Computed values

[r2SCAN+rVV10 with HSE06 band edges] tetragonal Pb2ZrTiO6(110) [perovskite (100)]/tetragonal ZnSnAs2(100) stack (remark: this method missed its lab check): conduction offset (film less substrate) = 0.57 eV
[r2SCAN+rVV10 with HSE06 band edges] monoclinic Bi2Se3O10(11-1)/cubic InAs(110) stack: conduction offset (film less substrate) = 1.92 eV
[r2SCAN+rVV10 with HSE06 band edges] F-43m InSb(100) on P-3m1 La2O3(0001) (remark: this method missed its lab check): conduction offset (film less substrate) = -2.40 eV
[r2SCAN+rVV10 with HSE06 band edges] X1-La2SiO5(010)/orthorhombic BiF3(100) stack (remark: this method missed its lab check): conduction offset (film less substrate) = 1.92 eV
[r2SCAN+rVV10 with HSE06 band edges] cubic CsPbF3(100)/tetragonal CdSiAs2(110) stack (remark: this method missed its lab check): conduction offset (film less substrate) = 0.06 eV
[r2SCAN+rVV10 with HSE06 band edges] orthorhombic As2O5(100)/orthorhombic BiInO3(110) stack (remark: this method missed its lab check): conduction offset (film less substrate) = -0.32 eV
[r2SCAN+rVV10 with HSE06 band edges] orthorhombic Sr2PdO3(001)/tetragonal PbClF(001) stack (remark: this method missed its lab check): conduction offset (film less substrate) = 1.29 eV
[r2SCAN+rVV10 with HSE06 band edges] tetragonal AlInAs2(001) [zincblende (100)]/chalcopyrite MgGeP2(001) stack (remark: not checked against measurements): conduction offset (film less substrate) = -0.14 eV
[r2SCAN+rVV10 with HSE06 band edges] tetragonal BiOI(001)/cubic SiGe(110) stack (remark: this method missed its lab check): conduction offset (film less substrate) = -1.04 eV
[r2SCAN+rVV10 with HSE06 band edges] cubic PbTe(100)/tetragonal PtS(101) stack (remark: this method missed its lab check): conduction offset (film less substrate) = -0.84 eV
[r2SCAN+rVV10 with HSE06 band edges] Pnma GeS(100) on R-3m GeSb2Te4(0001) (remark: this method missed its lab check): conduction offset (film less substrate) = 1.07 eV
[r2SCAN+rVV10 with HSE06 band edges] Pnma CsPbBr3(010) on C2/m Al2O3(100) (remark: this method missed its lab check): conduction offset (film less substrate) = -2.46 eV